r²SCAN + Boltzmann transport with a constant mean free path predicts that the nickel rhodium phosphide NiRhP in P-62m (DFT-r2SCAN optimised crystal structure) (remark: this method missed its lab check; the mean Hall coefficient's sign depends on the scattering that is assumed) has an ordinary weak-field Hall coefficient at 295 K (negative if electron-like) (field along a) of 5.12 ×10⁻¹⁰ m³/C, an ordinary weak-field Hall coefficient at 295 K (negative if electron-like) (field along c) of 1.53 ×10⁻¹⁰ m³/C and an ordinary weak-field Hall coefficient at 295 K (negative if electron-like) (averaged over directions) of 3.92 ×10⁻¹⁰ m³/C.